Calculations on the (11-20) surface of Ga2NAs in R3m (5.4 Å film) with DFT (PBEsol) yield an electron affinity of 4.60 eV.